Computed values

1. α-cristobalite SiO2(101) with 4.9 NH2 per nm², etch step (*O)3Si(NH2) + HF(g) + NH3(g) → (*O)2SiF(NH2) + *OH + NH3(g) (HF breaking the Si-O back bond, with NH3 as the proton's relay), 1.63 nm² cell: RPBE//r²SCAN+rVV10 (remark: r2SCAN+rVV10 missed its lab check on barriers; a better way to the gas may need less; the surface is metastable, as it has a lower form) overall activation barrier including desorption (largest uphill energy difference from any state to a later one) 1.36 eV